crystal	symmetry	case	method	remark	result
rhombohedral manganese tungsten silicide (Mn<sub>3</sub>W<sub>3</sub>Si<sub>2</sub>)	R32, No. 155	-	MACE-MPA-0 (machine-learned potential)	-	bulk elastic modulus 209 GPa
K2ScRuO6	Fm-3m	-	PET-OMAD-S (machine-learned potential)	-	cell volume per atom 12.4 A^3/atom
CrPdFe3Ni	R3m	-	DFT-r2SCAN	-	E<sub>form</sub> 0.15 eV per atom
rhombohedral gold tin antimonide (Au<sub>2</sub>SnSb<sub>2</sub>)	R-3m, No. 166	-	DFT-r2SCAN	-	DOS within ~0.2 eV of E<sub>F</sub> 0.450 states/eV per atom
rhombohedral intermetallic Zr<sub>2</sub>PdAl<sub>3</sub>	R-3m, No. 166	-	DFT-HSE06	-	cell volume per atom 17.3 A^3/atom
Cu3TaSe2Te2	Cmm2	-	DFT-PBEsol	-	θ<sub>D</sub>^el 216.3 K
In3AlN3P	P3m1	-	PET-OMat-S (machine-learned potential)	-	lowest Γ-point phonon frequency excluding acoustic modes (imaginary reported as negative) 53.99 cm-1
hexagonal intermetallic PdIn	P6/mmm, No. 191	-	DFT-HSE06	-	lowest Γ-point phonon frequency excluding acoustic modes (imaginary reported as negative) 64.66 cm-1
Au2SrSnCl6	R-3	-	DFT-r2SCAN	doubtful: two programs disagree under PBEsol	unit-cell edge length a 7.189 Å; unit-cell parameter c 19.50 Å
orthorhombic PdS<sub>2</sub>F	C222<sub>1</sub>, No. 20	-	HISS	-	computed band gap 0.00 eV
trigonal silver hafnium chloride (Ag<sub>2</sub>HfCl<sub>6</sub>)	P-31m, No. 162	-	DD-r²SCANH	-	computed band gap 5.60 eV
monoclinic RuSbAs	P2<sub>1</sub>/c, No. 14	-	DFT-r2SCAN	-	DOS within ~0.4 eV of E<sub>F</sub> 0.659 states/eV per atom; Voigt–Reuss–Hill shear modulus 44.30 GPa; Young's modulus E in the Hill approximation 119.2 GPa; ν (Hill average) 0.345; longitudinal wave velocity of the polycrystalline aggregate 4.750 km s⁻¹; polycrystalline transverse sound velocity 2.311 km s⁻¹
MgSi2	R-3m	-	TM	-	cell volume per atom 18.6 A^3/atom
ε-FeSi	P213	+2% biaxial strain in the (001) plane	PET-MAD-S 1.6 (machine-learned potential)	-	strain energy E<sub>s</sub> 10.21 meV per atom; average in-plane stress (σ<sub>xx</sub> + σ<sub>yy</sub>)/2 (tensile > 0) 7.366 GPa
orthorhombic intermetallic Ti<sub>2</sub>Cr	Cmcm, No. 63	-1.5% biaxial strain in the (001) plane, other dimensions held	DFT-HSE06	-	computed band gap 0.00 eV
tetragonal Ba<sub>2</sub>Sr<sub>2</sub>Ca<sub>4</sub>Si<sub>3</sub>Ge	I4mm, No. 107	-	PET-OMAD-S (machine-learned potential)	without LO-TO splitting	top zone-centre optical mode 244 cm-1